DFT results

formula, symmetry, functional, ΔHf [eV per atom]
Pt2Ni2Ru3Rh, "I4mm, #107", SevenNet-0 (machine-learned potential), 0.09